Calculated properties

LaScMgIn (F-43m) / r2SCAN meta-GGA / interband ε2 (0.5 eV) 9.0 / interband ε2 (0.75 eV) 44 / interband ε2 (1 eV) 37 / interband ε2 (1.25 eV) 26 / interband ε2 (1.5 eV) 26 / interband ε2 (2 eV) 23
Na4La3NpTe8 (R-3m), 237Np Mössbauer spectrum / r²SCAN+rVV10 / isomer shift against NpAl2 (Np) 24 mm/s
monoclinic Ca3Ga2Si4 (C2/m) / r2SCAN meta-GGA / formation energy -0.47 eV/atom
trigonal CsNiGaF6 (P312) / r²SCAN+U / distance to the next valence band of its spin 0.00 eV / distance to the valence top of the other spin 0.14 eV
orthorhombic ZrMoAl (Imma) / r2SCAN meta-GGA / formation energy -0.36 eV/atom
NiAuAs4 (P21/c) / r2SCAN meta-GGA / bulk modulus 113 GPa
tetragonal ScNiPt4Ga2 (P4/mmm) / r2SCAN meta-GGA / permittivity at 633 nm (ε1) -0.70 / permittivity at 633 nm (ε2) 23
HoCoSn (Pnma) / r2SCAN meta-GGA / electrons per atom (filled shells, Sn 5p) 3.2 / band centre from the Fermi level (filled shells, Sn 5p) -2.76 eV
monoclinic Hg2IrF8 (C2/m) / r2SCAN meta-GGA / electron effective mass 27.00 m_e
monoclinic rhodium ditelluride (C2/m) / r2SCAN meta-GGA / mean Bader basin volume (Rh) 18.1 Å³ / mean Bader basin volume (Te) 27.1 Å³
monoclinic lithium lead triiodide (P2_1/m) / r²SCAN+rVV10 / mean Bader charge (Li) 0.89 e / mean Bader charge (Pb) 1.02 e / mean Bader charge (I) -0.64 e
hexagonal CaMg5 (P6/mmm) / r2SCAN meta-GGA / interband ε2 (0.5 eV) 51 / interband ε2 (0.75 eV) 37 / interband ε2 (1 eV) 50 / interband ε2 (1.25 eV) 32 / interband ε2 (1.5 eV) 28 / interband ε2 (2 eV) 14